Simulation summary

[r2SCAN] MnCo2Pt8 (C2/m): bulk modulus B = 225 GPa
[r2SCAN+rVV10] monoclinic Y2I3 (C2/m): bulk modulus B = 16 GPa
[r2SCAN] Mn3Co20B6 (Fm-3m): bulk modulus B = 200 GPa
[r2SCAN+rVV10] triclinic C16H18CuO10 (P-1): bulk modulus B = 19 GPa